Simulation summary

Formula  Space group  Case  Functional  Remark  Result
beta-Si3N4 (0001) surface, 6.0 NH2/nm² + 6.0 NH/nm²  -  reaction N-MoF5* + N2H4 → N-MoF4(NHNH2)* + HF (co-reactant's ligand exchange; following N-H* + MoF6 → N-MoF5* + HF; the grafted Mo is bonded to one N of the surface; one surface proton has also moved), A = 1.50 nm² per surface cell  rev-vdW-DF2//r²SCAN+rVV10  r2SCAN+rVV10 missed its lab check on barriers; a higher saddle may lie on the way; the saddle covers only a later part of the step; the saddle covers only part of the step  reverse barrier height with respect to the products in their adsorbed state 0.48 eV
isolated Ti adatom on Rh(111) at an A step (square microfacet)  -  -  transition-state theory on PBEsol  the same calculation in r2SCAN+rVV10 missed its lab check on barriers  interlayer mass-transport rate per path, hopping mechanism, downward, at 25 °C 0.46 s⁻¹; interlayer mass-transport rate per path, hopping mechanism, downward, at 100 °C 170 s⁻¹; interlayer mass-transport rate per path, hopping mechanism, downward, at 250 °C 140000 s⁻¹; interlayer mass-transport rate per path, hopping mechanism, downward, at 400 °C 5.8e+06 s⁻¹
W  #229  Ag randomly substituted for W, 12.0 defects per 100 lattice sites, static lattice, directionally averaged  PBEsol + Kubo-Greenwood  spin-orbit coupling, which is left out, would probably raise it  ρ0 74.1 μΩ-cm; residual electrical resistivity normalized by defect concentration 6.2 μΩ cm per % of sites
a shorted capacitor of tetragonal (P4mm) PbZr0.5Ti0.5O3 (001) between Au(001) electrodes  -  16 cation planes thick, ending in (Zr,Ti)O2 below and PbO above, ordered alloy, fcc Au strained to fit the film, abrupt single-domain model, polarized away from the top interface, planes counted from the interface that the polarization points away from  r²SCAN+rVV10  not checked against measurements  DOS at the Fermi level in cation layer 1 0.029 per eV per cation; DOS at the Fermi level in cation layer 2 0.0077 per eV per cation; DOS at the Fermi level in cation layer 3 0.0010 per eV per cation; DOS at the Fermi level in cation layer 4 0.00047 per eV per cation; DOS at the Fermi level in cation layer 5 3.9e-05 per eV per cation; DOS at the Fermi level in cation layer 6 2.8e-05 per eV per cation
a-InGaZnO4 functionalized with OH at 6.9 groups/nm²  -  surface O atom (bonded to Ga and Zn, and to Hf of the adsorbate; 0.7 Å below the adsorbate-free surface's top heavy atom) beside the adsorbed product of the step O-Hf(NEtMe)3* + H2O → O-Hf(NEtMe)2(OH)* + HNEtMe (earlier: Hf(NEtMe)4 binds at O-H and loses NEtMe as HNEtMe), adsorbed at a surface density of 0.86 × 10¹⁴ per cm²  PBEsol ΔSCF on r²SCAN+rVV10 geometries  its lab check passed, but had no case like this; one small patch, and a learned potential made the glass; the surface is metastable, as it has a lower form; the product may have lower forms  O 1s core ionization energy (relative to the vacuum level of the surface with no adsorbate, calibrated using one experimental peak) 535.10 eV; O 1s BE shift from the substrate signal 0.45 eV
4H-SiC  #186  sulfur–vacancy complex (S_C–Va_Si), hk pair with h on the C sublattice and k on the Si sublattice, net magnetic moment 2 μB when the charge is 0 and 1 μB when it is -1  HISS  the spin is unsure; such values missed their lab check  vertical emission energy for radiative capture of an electron by the defect in charge state 0 1.01 eV; E_opt (vertical), electron photoionization to the conduction band from charge -1 1.92 eV; vertical optical emission energy, defect to valence band, charge -1 before capture 1.76 eV; E_abs for hole photoemission to the valence band from q = 0 (vertical) 2.67 eV
wurtzite GaN  -  substitutional manganese impurity at the gallium site, defect charge +2, spin moment 2 μB, concentration 1·10²⁰ cm⁻³, RTA solution at T = 300 K, neglecting scattering by free electrons and holes  HSE06 (partly with r²SCAN force constants) + T-matrix and Boltzmann transport  the same calculation in r2SCAN missed its lab check on dopants that give free carriers; the defect's scattering is probably a little low; leaves out scattering by the defect's spin or reorientation; the change in the bonds probably reaches beyond the atoms calculated; from a small supercell, whose images affect the defect strongly  phonon frequency at 50% cumulative lattice thermal conductivity 2.3 THz; phonon mean-free-path threshold below which 50% of heat conduction occurs 930 nm
hydroxylated monoclinic HfO2(-111), with 2.3 terminal OH and 2.3 bridging OH per nm²  -  C atom (bonded to H, O and 2 C; one of 4 alike) of intact adsorbed Hf(OiPr)4, coverage 0.57 per nm²  PBEsol ΔSCF on r²SCAN+rVV10 geometries  its lab check passed, but had no case like this  C 1s core ionization energy (relative to the vacuum level of the surface with no adsorbate, calibrated using one experimental peak) 291.46 eV
Ir in place of one Ru atom in the top plane of the stepped Ru(10-15) surface  -  -  RPBE on rescaled rev-vdW-DF2 geometries  the same calculation in rev-vdW-DF2 missed its lab check on pure metals  E_f(Ir_Ru) with respect to solid Ir and Ru -0.32 eV; energy change on moving the impurity to this site from an equivalent site 3.9 Å below the surface -0.12 eV
α-cristobalite SiO2(101) with 4.9 single silanols per nm²  -  band of the O-H stretch of weakly hydrogen-bonded OH bonded to Si (the higher in wavenumber of 2 such; 2 modes per cell) at the reacting site before the step O-H* + SiH3(NiPr2) → O-SiH3* + HNiPr2, 1.6 nm² cell  r²SCAN+rVV10  not checked against measurements  surface-normal component of the infrared intensity per cell 8.9 km/mol
amorphous Ga-Zn oxide (Ga:Zn = 1:5)  -  Zn atom (neighbours O at 1.92, 1.97 and 2.07 Å; H at 1.61 Å; nearest metal Zn at 2.76 Å; 1.61 Å from the defect) at interstitial H (charge -1; as H on metal; nearest metals Zn at 1.6 Å, Zn at 1.7 Å, Zn at 2.7 Å, Zn at 2.9 Å and Zn at 3.0 Å)  r²SCAN  not checked against measurements; a learned potential made the glass; usually not the lowest form at this charge; includes a lasting rearrangement of the glass; without the cell's charged background, about 0.2 eV higher per unit of positive charge; with the core hole its sign may differ  initial-state ΔBE(Zn 1s) vs. the Zn mean in the defect-free film 0.67 eV; initial-state Zn 1s core-level binding energy shift relative to the same atom in the defect-free structure 0.44 eV
a-Al2O3 surface, no adsorbates  -  ligand transfer O* + MoF6 → O-MoF5* + F*, which hands F to a top Al atom (originally bonded to 3 O), surface area of 1.11 nm² per cell  transition-state theory on r²SCAN+rVV10  not checked against measurements; a higher saddle may lie on the way; a ligand has nearly transferred in the adsorbed state; one patch of a glass that a learned potential made  log10 k (k in s⁻¹) at 150 °C, starting from the adsorbed state 11.5; log10 k (k in s⁻¹) at 250 °C, starting from the adsorbed state 11.9; log10 k (k in s⁻¹) at 350 °C, starting from the adsorbed state 12.1
clean (100) surface of TiN  -  adsorbed atomic S, adsorbed at a surface density of 0.86 × 10¹⁴ per cm²  r²SCAN on r²SCAN+rVV10 geometries  a bond of the surface opens  Φ (with adsorbate) 3.94 eV
bare Cu(111)  -  surface Cu atom (bonded to 9 Cu, and to I of the adsorbate; level with the adsorbate-free surface's top heavy atom; one of 9 alike) beside reacted SbI3 (split into Sb (on Cu) and 3 × I (on Cu)), coverage 1.14 per nm²  r²SCAN ΔSCF on r²SCAN+rVV10 geometries  its lab check passed, but had no case like this; other products may be lower  Cu 2p3/2 BE (vs. EF, one-point calibration to experiment) 932.70 eV; Cu 2p3/2 BE shift from the substrate signal -0.10 eV; Cu 2p3/2 CLS in the initial-state approximation, relative to the substrate peak -0.26 eV; Cu 2p3/2 XPS shift due to final-state effects, measured from the substrate's own peak 0.16 eV
cubic diamond (C)  -  boron-vacancy complex (B_C–Va_C), spin state with total moment 2 μB for defect charge -1 and 1 μB for defect charge -2  HISS  the pair isn't bound at some charges; such values missed their lab check  vertical emission energy for radiative capture of an electron by the defect in charge state -1 0.97 eV; E_opt (vertical), electron photoionization to the conduction band from charge -2 1.35 eV; vertical optical emission energy, defect to valence band, charge -2 before capture 4.67 eV; E_abs for hole photoemission to the valence band from q = -1 (vertical) 5.05 eV
layered hexagonal (held flat) ZnO with Cd on 25% of the cation sites  -  clamped to the wurtzite phase's (0001) plane at +1% biaxial strain, one quasi-random Zn36Cd12O48 cell  r²SCAN+rVV10  not checked against measurements  relative energy with respect to the wurtzite film 177.7 meV per formula unit
gaseous AsH2(SH)  -  name: (sulfanyl)arsine  binary-encounter-Bethe (BEB) theory on Hartree-Fock orbitals with an ωB97M-V threshold  not checked against measurements  Maxwellian-averaged ionization rate coefficient at an electron temperature of 2 eV 3.7e-16 m³/s; Maxwellian-averaged ionization rate coefficient at an electron temperature of 3 eV 2.8e-15 m³/s
ZrB2  #191  substitutional beryllium impurity at the zirconium site  RPBE on r²SCAN geometries  not checked against measurements; may not be converged with the cell's size  heat of solution of beryllium (references: bulk Be and bulk Zr) 4.25 eV
CHOH(ads) → HCO(ads) + H(ads) on ε-TaN(10-11) (N termination)  -  -  RPBE//rev-vdW-DF2  not checked against measurements  reaction energy at infinite separation of the adsorbed species -1.78 eV
GaAs  #216  Mn_Ga at the Ga core of the Lomer edge dislocation, Burgers vector 1/2⟨110⟩, line along ⟨110⟩, glide plane (001), core structure: 5/7 ring, one defect per 16.0 Å of line  r²SCAN  this method missed its lab check in Si; may be much too strong, as the cell's other dislocations add to the shear; includes the potential of a charged line, which depends on the cell; the crystal between the cell's cores is strongly sheared  Eb to the dislocation (Eb > 0 attractive), EF − E_VBM = 0.24 eV 0.40 eV; Eb to the dislocation (Eb > 0 attractive), EF − E_VBM = 0.37 eV 0.27 eV
amorphous oxide of In and Zn in the atomic ratio 1:5  -  Zn atom (bonded to 4 O; 2.64 Å from the defect) at an O vacancy with one H 2.3 Å away (charge -1; as H on metal; the missing O was bonded to 1 In and 4 Zn; the metals nearest to the vacant site are Zn at 1.5 Å, Zn at 1.7 Å, Zn at 2.0 Å, Zn at 2.4 Å and In at 2.4 Å)  r²SCAN  such values missed their lab check; a learned potential made the glass; it may ionize in a larger cell; metals trap two of the electrons, and in HSE06 such forms are almost never as stable as charge +1; the sign means little, as η is near 1  ⁶⁷Zn quadrupolar coupling constant C_Q 18.1 MHz; electric-field-gradient (EFG) asymmetry η 0.92
aqueous [Ti(C6H4O2)2(OH)2]²⁻ ion  -  distorted octahedral, singlet, ligand bound by 4 phenolic O; ligand, in any protonation state: catecholate  B3LYP-D4/C-PCM with no outer waters  -  bond length r(O-H) at the H bearing the most positive charge 0.968 angstrom; ZPE correction 521.2 kJ/mol; ligancy of Ti 6
clean (110) surface of molybdenum  -  band of the up-and-down vibration of H bonded to three Mo (mixed with the in-plane vibration of H bonded to three Mo; one mode per cell) at the reacting site after the step NH2* → NH* + H* (earlier: NH2 is adsorbed alone), in-plane cell area of 1.1 nm²  r²SCAN+rVV10  such values missed their lab check in r2SCAN+rVV10; the product may have lower forms  vibrational frequency in the harmonic approximation 1217 cm⁻¹; ν̃_harm with H replaced by ²H 861 cm⁻¹
NbC  #225  Ge in solid solution, rich limits from the elemental reference phases or the onset of spontaneous vacancy formation, neglecting secondary compound phases  r²SCAN  not checked against measurements; this route is in doubt  equilibrium activation energy for diffusion by the interstitial mechanism, relative to its most stable site (Nb-rich limit) 7.74 eV; equilibrium activation energy for diffusion by the interstitial mechanism, relative to its most stable site (C-rich limit) 7.81 eV
Si–H bond of SiH(NH2)2–H, a polysilazane or hydrogen-rich nitride cluster model, cleaved by HF2⁻ in water  -  3 additional explicit water molecules, 1 M etchant, associative mechanism, second alternative to the lowest pathway found  r²SCAN-D4/SMD//B3LYP-D4  this method missed its lab check  maximum Gibbs energy rise from the reactants or any minimum to a later transition state at 25 °C 93.3 kJ/mol
Ge vacancy with added 3 H near the interface of pseudomorphic Si0.5Ge0.5 on Si(001)  -  located in Si0.5Ge0.5, interface 1 at a distance of 3.5 Å  HISS  one site in one model; not checked against measurements  energy released on binding 3 free H atoms at constant charge -1 8.83 eV; dissociation energy into 3 free H atoms, Fermi level at midgap of Si0.5Ge0.5 8.89 eV; binding energy vs. 3 free H atoms (bound if > 0), Fermi energy at the conduction-band minimum of Si0.5Ge0.5 8.52 eV
first transition state in the aqueous oxidation of the Ge-Si bond of GeH2-Si on an edge of a ten-atom cage cut from silicon and capped with H, as on a (100) face, with Si elsewhere (a cluster model of SiGe) by H2O2  -  3 further explicit waters, etchant at 1 mol/L, multistep oxidation; at this point: Si-O forms and 2 H transfers  B3LYP-D4/C-PCM  -  d(Ge–Si) for the bond to the leaving group 2.573 angstrom; modulus of the imaginary frequency ωi 489 cm⁻¹
HfZrO4  #7  magnesium–strontium complex (Mg_Hf–Sr_Hf), polar orthorhombic phase, Hf and Zr in alternate (001) planes, charge -1, spin 1/2, about C1 symmetry, nucleus: Sr with 7 O at 2.32 to 2.49 Å, part of the defect, 3.2 Å from the atom with the most spin  DD-PBE0 on HSE06 geometries  this charge is never the stable one; the isotropic part lacks core polarization  ⁸⁷Sr Fermi contact constant a -9.28 MHz; ⁸⁷Sr anisotropic hyperfine coupling b (A∥ = a + 2b) -3.48 MHz
hydroxylated m-ZrO2(-111) at a bridging OH coverage of 4.5 nm⁻²  -  surface Zr atom (bonded to 6 O, and to N of the adsorbate; 1.6 Å below the adsorbate-free surface's top heavy atom) beside intact adsorbed 1,2,4-triazole, adsorbed at a surface density of 0.75 × 10¹⁴ per cm²  PBEsol ΔSCF on r²SCAN+rVV10 geometries  its lab check passed, but had no case like this; less sure for a transition metal in a compound  Zr 3d5/2 BE shift from the substrate signal -0.21 eV
Au  Fm-3m  dissolved Sc  RPBE on r²SCAN geometries  the same calculation in r2SCAN missed its lab check on differences between solutes  equilibrium activation enthalpy of vacancy-assisted diffusion, with its most stable site as the zero of energy 1.13 eV
gaseous MgCp(OtBu)  -  name: (tert-butoxo)(cyclopentadienyl)magnesium  binary-encounter-Bethe (BEB) theory on G0W0 levels//ωB97X-D3(BJ)  this method missed its lab check  maximum total ionisation cross section by electron impact 28.3 Å²
the reaction SiH4* → SiH3* + H* on Si-terminated NiSi2(111) precovered with 7.8 CO per nm²  -  1.15 nm² cell  optB88-vdW//rev-vdW-DF2  the same calculation in rev-vdW-DF2 missed its lab check on clean surfaces' barriers; the surface itself rearranges; the layer rearranges into a lower form than its reference; an adsorbed state may be short-lived; the layer has a lower arrangement that the search missed; counts from the reactant's rearranged layer; the top may be too high, as its layer is in a higher form than the reactant's; the layer is metastable; only an estimate, as no saddle converged  intrinsic activation energy of the surface step, from the adsorbed reactant 0.71 eV